First-principles data

orthorhombic tungsten phosphide, r2SCAN structure, axes b < a < c by PBEsol + Boltzmann transport with a constant mean free path (remark: the same calculation in r2SCAN missed its lab check; so anisotropic that a polycrystal's value can lie far from the mean) => apparent carrier density from the size of the mean Hall coefficient at 295 K 2.63 ×10²² cm⁻³, Hall mobility at 295 K per nm of mean free path 1.44 cm²/(V s)
cubic SrNbO3, r2SCAN structure by r²SCAN+SOC + Boltzmann transport with a constant mean free path (remark: the same calculation in r2SCAN missed its lab check) => apparent carrier density from the size of the mean Hall coefficient at 295 K 2.02 ×10²² cm⁻³, Hall mobility at 295 K per nm of mean free path 2.08 cm²/(V s)
Ba-Al-Sn compound Ba5Al5Sn [P-6m2, no. 187], r2SCAN structure by HSE06 + Boltzmann transport with a constant mean free path (remark: the same calculation in r2SCAN missed its lab check) => apparent carrier density from the size of the mean Hall coefficient at 295 K 1.05 ×10²² cm⁻³, Hall mobility at 295 K per nm of mean free path 1.19 cm²/(V s)
palladium sulfide Pd3S [Cmcm, no. 63], r2SCAN structure, axes b < c < a by LAK + Boltzmann transport with a constant mean free path (remark: the same calculation in r2SCAN missed its lab check; the mean Hall coefficient's sign depends on the scattering that is assumed; so anisotropic that a polycrystal's value can lie far from the mean) => apparent carrier density from the size of the mean Hall coefficient at 295 K 2.17 ×10²² cm⁻³, Hall mobility at 295 K per nm of mean free path 0.949 cm²/(V s)
LaPd2Ga3 [P6/mmm], r2SCAN structure by r²SCAN+SOC + Boltzmann transport with a constant mean free path (remark: the same calculation in r2SCAN missed its lab check) => apparent carrier density from the size of the mean Hall coefficient at 295 K 5.00 ×10²² cm⁻³, Hall mobility at 295 K per nm of mean free path 1.01 cm²/(V s)
Ca-Ni-Sn compound CaNi4Sn2 [I4/mcm, no. 140], r2SCAN structure by LAK + Boltzmann transport with a constant mean free path (remark: the same calculation in r2SCAN missed its lab check; so anisotropic that a polycrystal's value can lie far from the mean) => apparent carrier density from the size of the mean Hall coefficient at 295 K 2.14 ×10²² cm⁻³, Hall mobility at 295 K per nm of mean free path 1.77 cm²/(V s)
SrAu3Al2 [Pnma], r2SCAN structure, axes b < c < a by r²SCAN+SOC + Boltzmann transport with a constant mean free path (remark: the same calculation in r2SCAN missed its lab check) => apparent carrier density from the size of the mean Hall coefficient at 295 K 1.02 ×10²² cm⁻³, Hall mobility at 295 K per nm of mean free path 2.22 cm²/(V s)
Ta-Pd compound TaPd [P4/nmm, no. 129], r2SCAN structure by r²SCAN+SOC + Boltzmann transport with a constant mean free path (remark: the same calculation in r2SCAN missed its lab check; so anisotropic that a polycrystal's value can lie far from the mean) => apparent carrier density from the size of the mean Hall coefficient at 295 K 31.7 ×10²² cm⁻³, Hall mobility at 295 K per nm of mean free path 0.164 cm²/(V s)
hexagonal tungsten carbide [P-6m2, no. 187], r2SCAN structure by PBEsol + Boltzmann transport with a constant mean free path (remark: the same calculation in r2SCAN missed its lab check) => apparent carrier density from the size of the mean Hall coefficient at 295 K 0.693 ×10²² cm⁻³, Hall mobility at 295 K per nm of mean free path 3.58 cm²/(V s)
B2 YCd, r2SCAN structure by LAK + Boltzmann transport with a constant mean free path (remark: the same calculation in r2SCAN missed its lab check) => apparent carrier density from the size of the mean Hall coefficient at 295 K 3.83 ×10²² cm⁻³, Hall mobility at 295 K per nm of mean free path 1.25 cm²/(V s)
strontium osmium phosphide SrOs2P2 [I4/mmm, no. 139], r2SCAN structure by LAK + Boltzmann transport with a constant mean free path (remark: the same calculation in r2SCAN missed its lab check) => apparent carrier density from the size of the mean Hall coefficient at 295 K 3.31 ×10²² cm⁻³, Hall mobility at 295 K per nm of mean free path 0.939 cm²/(V s)
strontium rhodium boride Sr3Rh8B6 [Fmmm, no. 69], r2SCAN structure, axes a < b < c by r²SCAN + Boltzmann transport with a constant mean free path (remark: this method missed its lab check) => apparent carrier density from the size of the mean Hall coefficient at 295 K 1.56 ×10²² cm⁻³, Hall mobility at 295 K per nm of mean free path 1.82 cm²/(V s)
tantalum nickel boride TaNiB [Cmcm, no. 63], r2SCAN structure, axes c < a < b by PBEsol + Boltzmann transport with a constant mean free path (remark: the same calculation in r2SCAN missed its lab check; so anisotropic that a polycrystal's value can lie far from the mean) => apparent carrier density from the size of the mean Hall coefficient at 295 K 6.59 ×10²² cm⁻³, Hall mobility at 295 K per nm of mean free path 0.589 cm²/(V s)
Nb-Zn compound Nb6Zn7 [R-3m, no. 166], r2SCAN structure by HSE06 + Boltzmann transport with a constant mean free path (remark: the same calculation in r2SCAN missed its lab check) => apparent carrier density from the size of the mean Hall coefficient at 295 K 1.12 ×10²² cm⁻³, Hall mobility at 295 K per nm of mean free path 1.64 cm²/(V s)
rubidium graphite (RbC8) [Fddd, no. 70], r2SCAN structure, axes a < b < c by HSE06 + Boltzmann transport with a constant mean free path (remark: the same calculation in r2SCAN missed its lab check; so anisotropic that a polycrystal's value can lie far from the mean) => apparent carrier density from the size of the mean Hall coefficient at 295 K 1.77 ×10²² cm⁻³, Hall mobility at 295 K per nm of mean free path 1.55 cm²/(V s)
lanthanum ruthenium aluminum boride LaRu2Al2B [P4/mmm, no. 123], r2SCAN structure by HSE06 + Boltzmann transport with a constant mean free path (remark: the same calculation in r2SCAN missed its lab check) => apparent carrier density from the size of the mean Hall coefficient at 295 K 1.09 ×10²² cm⁻³, Hall mobility at 295 K per nm of mean free path 2.53 cm²/(V s)
Rh-Ga compound Rh2Ga9 [P21/c, no. 14], r2SCAN structure, axes b < a < c by r²SCAN+SOC + Boltzmann transport with a constant mean free path (remark: the same calculation in r2SCAN missed its lab check) => apparent carrier density from the size of the mean Hall coefficient at 295 K 4.29 ×10²² cm⁻³, Hall mobility at 295 K per nm of mean free path 0.539 cm²/(V s)
platinum telluride PtTe [R-3m, no. 166], r2SCAN structure by r²SCAN + Boltzmann transport with a constant mean free path (remark: this method missed its lab check; without dispersion, so weakly bound layers or chains may lie too far apart) => apparent carrier density from the size of the mean Hall coefficient at 295 K 3.53 ×10²² cm⁻³, Hall mobility at 295 K per nm of mean free path 1.44 cm²/(V s)
Zr3In [Pm-3m], r2SCAN structure by PBEsol + Boltzmann transport with a constant mean free path (remark: the same calculation in r2SCAN missed its lab check) => apparent carrier density from the size of the mean Hall coefficient at 295 K 2.15 ×10²² cm⁻³, Hall mobility at 295 K per nm of mean free path 1.94 cm²/(V s)
Y-Cu-Al compound YCuAl [P-62m, no. 189], r2SCAN structure by r²SCAN + Boltzmann transport with a constant mean free path (remark: this method missed its lab check) => apparent carrier density from the size of the mean Hall coefficient at 295 K 5.38 ×10²² cm⁻³, Hall mobility at 295 K per nm of mean free path 0.797 cm²/(V s)
TiReSi [P-62m], r2SCAN structure by HSE06 + Boltzmann transport with a constant mean free path (remark: the same calculation in r2SCAN missed its lab check; so anisotropic that a polycrystal's value can lie far from the mean) => apparent carrier density from the size of the mean Hall coefficient at 295 K 0.545 ×10²² cm⁻³, Hall mobility at 295 K per nm of mean free path 3.13 cm²/(V s)
thallium (Tl) [P63/mmc, no. 194], r2SCAN structure by HSE06 + Boltzmann transport with a constant mean free path (remark: the same calculation in r2SCAN missed its lab check) => apparent carrier density from the size of the mean Hall coefficient at 295 K 4.21 ×10²² cm⁻³, Hall mobility at 295 K per nm of mean free path 1.34 cm²/(V s)
strontium palladium arsenide SrPdAs [P63/mmc, no. 194], r2SCAN structure by r²SCAN + Boltzmann transport with a constant mean free path (remark: this method missed its lab check; so anisotropic that a polycrystal's value can lie far from the mean) => apparent carrier density from the size of the mean Hall coefficient at 295 K 0.835 ×10²² cm⁻³, Hall mobility at 295 K per nm of mean free path 4.51 cm²/(V s)
magnesium (Mg) [I4/mmm, no. 139], r2SCAN structure by r²SCAN + Boltzmann transport with a constant mean free path (remark: this method missed its lab check; in the main functional it relaxed into a higher symmetry; the lattice has imaginary phonons at 295 K in one or more functionals; the bands' parts of the mean Hall coefficient nearly cancel, so unequal scattering could change even its sign) => apparent carrier density from the size of the mean Hall coefficient at 295 K 21.4 ×10²² cm⁻³, Hall mobility at 295 K per nm of mean free path 0.357 cm²/(V s)
scandium nickel carbide Sc3NiC4 [Immm, no. 71], r2SCAN structure, axes a < b < c by HSE06 + Boltzmann transport with a constant mean free path (remark: the same calculation in r2SCAN missed its lab check; the mean Hall coefficient's sign depends on the scattering that is assumed; so anisotropic that a polycrystal's value can lie far from the mean) => apparent carrier density from the size of the mean Hall coefficient at 295 K 0.623 ×10²² cm⁻³, Hall mobility at 295 K per nm of mean free path 3.04 cm²/(V s)
calcium nickel germanide CaNi2Ge2 [I4/mmm, no. 139], r2SCAN structure by r²SCAN+SOC + Boltzmann transport with a constant mean free path (remark: the same calculation in r2SCAN missed its lab check) => apparent carrier density from the size of the mean Hall coefficient at 295 K 14.5 ×10²² cm⁻³, Hall mobility at 295 K per nm of mean free path 0.439 cm²/(V s)
CsCl-type MgPd [Pm-3m], r2SCAN structure by r²SCAN+SOC + Boltzmann transport with a constant mean free path (remark: the same calculation in r2SCAN missed its lab check; the lattice has imaginary phonons at 295 K in one or more functionals) => apparent carrier density from the size of the mean Hall coefficient at 295 K 9.92 ×10²² cm⁻³, Hall mobility at 295 K per nm of mean free path 0.770 cm²/(V s)
CeMg2Si2-type BaPd2As2, r2SCAN structure by HSE06 + Boltzmann transport with a constant mean free path (remark: the same calculation in r2SCAN missed its lab check) => apparent carrier density from the size of the mean Hall coefficient at 295 K 3.20 ×10²² cm⁻³, Hall mobility at 295 K per nm of mean free path 0.855 cm²/(V s)
lanthanum nickel silicide LaNiSi2 [Cmcm, no. 63], r2SCAN structure, axes c < a < b by r²SCAN + Boltzmann transport with a constant mean free path (remark: this method missed its lab check; so anisotropic that a polycrystal's value can lie far from the mean) => apparent carrier density from the size of the mean Hall coefficient at 295 K 3.14 ×10²² cm⁻³, Hall mobility at 295 K per nm of mean free path 1.30 cm²/(V s)
La-Ni-Sn compound LaNi2Sn2 [P4/nmm, no. 129], r2SCAN structure by PBEsol + Boltzmann transport with a constant mean free path (remark: the same calculation in r2SCAN missed its lab check) => apparent carrier density from the size of the mean Hall coefficient at 295 K 13.6 ×10²² cm⁻³, Hall mobility at 295 K per nm of mean free path 0.362 cm²/(V s)
lithium lanthanum germanide Li2La2Ge3 [Cmcm, no. 63], r2SCAN structure, axes a < c < b by HSE06 + Boltzmann transport with a constant mean free path (remark: the same calculation in r2SCAN missed its lab check; so anisotropic that a polycrystal's value can lie far from the mean) => apparent carrier density from the size of the mean Hall coefficient at 295 K 1.02 ×10²² cm⁻³, Hall mobility at 295 K per nm of mean free path 0.791 cm²/(V s)
C14 Laves phase Mg2Cu3Si, r2SCAN structure by LAK + Boltzmann transport with a constant mean free path (remark: the same calculation in r2SCAN missed its lab check; so anisotropic that a polycrystal's value can lie far from the mean) => apparent carrier density from the size of the mean Hall coefficient at 295 K 4.51 ×10²² cm⁻³, Hall mobility at 295 K per nm of mean free path 0.946 cm²/(V s)